DFT results

GaMnO₃ in P1̄ by HSE06 => largest atomic magnetic moment 3.25 μ_B, saturation magnetization 0.00 T, magnetic energy difference ΔE = E_other − EFM (lowest-energy other order) -20.7 meV per magnetic atom
La₃S₁₂Sb₄Sn in P1 by r²SCAN+rVV10 (remark: the magnetic order is undecided) => largest atomic magnetic moment 0.15 μ_B, saturation magnetization 0.02 T
CuTa12Mo11O48 in Fmmm by r²SCAN+U (remark: the magnetic order is undecided) => largest atomic magnetic moment 1.73 μ_B, saturation magnetization 0.00 T
AlIrMnTi in I4̄m2 by r2SCAN => largest atomic magnetic moment 3.61 μ_B, saturation magnetization 0.00 T, magnetic energy difference ΔE = E_other − EFM (lowest-energy other order) -184 meV per magnetic atom
Ni₇Ti₂ in P3̄1m by r2SCAN => largest atomic magnetic moment 1.10 μ_B, saturation magnetization 0.06 T, abs((N_↑ − N_↓)/(N_↑ + N_↓)) at EF 57 %, magnetic energy difference ΔE = E_other − EFM (lowest-energy other order) 6 meV per magnetic atom
CoGa₂Ni₁₂Sb in P4/mmm by r2SCAN (remark: the magnetic order is undecided) => largest atomic magnetic moment 2.07 μ_B, saturation magnetization 0.00 T, abs((N_↑ − N_↓)/(N_↑ + N_↓)) at EF 0.00 %, magnetic energy difference ΔE = E_other − EFM (lowest-energy other order) 0.0 meV per magnetic atom
V3Ni10Cu5Pb2 in Pmm2 by r2SCAN (remark: the magnetic order is undecided) => largest atomic magnetic moment 0.50 μ_B, saturation magnetization 0.00 T, abs((N_↑ − N_↓)/(N_↑ + N_↓)) at EF 0.00 %, magnetic energy difference ΔE = E_other − EFM (lowest-energy other order) -4 meV per magnetic atom
Co₄Rh₅Zn in P4/mmm by r2SCAN => largest atomic magnetic moment 2.28 μ_B, saturation magnetization 1.16 T, abs((N_↑ − N_↓)/(N_↑ + N_↓)) at EF 53 %, magnetic energy difference ΔE = E_other − EFM (lowest-energy other order) 18 meV per magnetic atom
MnO₆Ta₃ in C2/m by r2SCAN => largest atomic magnetic moment 4.26 μ_B, saturation magnetization 0.00 T, abs((N_↑ − N_↓)/(N_↑ + N_↓)) at EF 0.00 %, magnetic energy difference ΔE = E_other − EFM (lowest-energy other order) -12 meV per magnetic atom
Ir₃Ni in I4/mmm by r2SCAN => largest atomic magnetic moment 0.73 μ_B, saturation magnetization 0.27 T, abs((N_↑ − N_↓)/(N_↑ + N_↓)) at EF 19 %, magnetic energy difference ΔE = E_other − EFM (lowest-energy other order) 16 meV per magnetic atom
MnHfO3 in R3c by r²SCAN+U => largest atomic magnetic moment 4.17 μ_B, saturation magnetization 0.00 T, magnetic energy difference ΔE = E_other − EFM (lowest-energy other order) -24 meV per magnetic atom
Co₅O₈ in P3̄m1 by r²SCAN+U+rVV10 (remark: the magnetic order is undecided) => largest atomic magnetic moment 2.44 μ_B, saturation magnetization 0.03 T, magnetic energy difference ΔE = E_other − EFM (lowest-energy other order) -17 meV per magnetic atom
Co2Ni2Cu5C in P3m1 by r2SCAN (remark: the magnetic order is undecided) => largest atomic magnetic moment 1.98 μ_B, saturation magnetization 0.54 T, abs((N_↑ − N_↓)/(N_↑ + N_↓)) at EF 49 %, magnetic energy difference ΔE = E_other − EFM (lowest-energy other order) 0.0 meV per magnetic atom
L12 Co₃Ti by PBEsol (remark: the magnetic order is undecided) => largest atomic magnetic moment 0.24 μ_B, saturation magnetization 0.16 T, abs((N_↑ − N_↓)/(N_↑ + N_↓)) at EF 32 %, magnetic energy difference ΔE = E_other − EFM (lowest-energy other order) 1 meV per magnetic atom
RbSr5Cr8P8 in Cm by r²SCAN+rVV10 => largest atomic magnetic moment 2.87 μ_B, saturation magnetization 0.00 T, abs((N_↑ − N_↓)/(N_↑ + N_↓)) at EF 0.00 %, magnetic energy difference ΔE = E_other − EFM (lowest-energy other order) -187 meV per magnetic atom
Mn₂S₆Ta₃ in C222₁ by r²SCAN+rVV10 (remark: the magnetic order is undecided) => largest atomic magnetic moment 3.87 μ_B, saturation magnetization 0.00 T, abs((N_↑ − N_↓)/(N_↑ + N_↓)) at EF 0.00 %